First-principles data

Compound	Space group	Theory	Result
Cd2TiSn2O8(100) slab	C2/m	DFT-r2SCAN	surface formation energy 0.63 J m-2
Hf13N12Te12	P2/m	DFT-r2SCAN	crystal density 9.07 g/cm3; energy above the lowest-energy combination of other phases 44 meV atom⁻¹; cohesive energy 5.90 eV per atom; DOS(EF) 0.22 per eV per atom